Calculated properties

| Formula | Case | Method | Remark | Decadic logarithm of the barrier-crossing rate constant in s⁻¹ from the adsorbed state at 25 °C | Decadic logarithm of the barrier-crossing rate constant in s⁻¹ from the adsorbed state at 250 °C | Decadic logarithm of the barrier-crossing rate constant in s⁻¹ from the adsorbed state at 600 °C |
|---|---|---|---|---|---|---|
| dimerized Si₀.₅Ge₀.₅(100)-(2×1) with all dimer atoms singly capped by hydrogen | etch step (*Ge)(*Si)(*SiH)Ge(OH) + H2O(g) + H2O(g) → (*Ge)(*SiH)Ge(OH)2 + *SiH + H2O(g) (H2O breaking the Ge-Si back bond, with a second H2O as the proton's relay), initial d(Ge–O) = 1.81 Å, d(Ge–Si) = 2.40 and 2.48 Å, d(Ge–Ge) = 2.45 Å at the reacting Ge, cleaved bond 2.40 Å, cell area 1.22 nm² | transition-state theory on HSE06-D3(BJ)//r²SCAN+rVV10 | r2SCAN+rVV10 missed its lab check on barriers; one random arrangement of the alloy | -22.4 | -8.0 | -0.3 |